Ti6Fe5Ru (Immm) / r2SCAN / shortest Ti–Fe distance: 2.52 Å / shortest Ti–Ru distance: 2.58 Å
rhombohedral Na4Ce3HoS8 (R-3m, #166) / r2SCAN / electron density-of-states effective mass: 0.66 m₀ / conduction band effective density of states Nc at room temperature: 1.3e+19 cm^-3 / energy of the next same-spin conduction band above the lowest conduction band: 0.04 eV / separation between the spin-up and spin-down conduction band minima: 0.15 eV / hole DOS effective mass: 23 m₀ / valence band effective density of states Nv at room temperature: 2.8e+21 cm^-3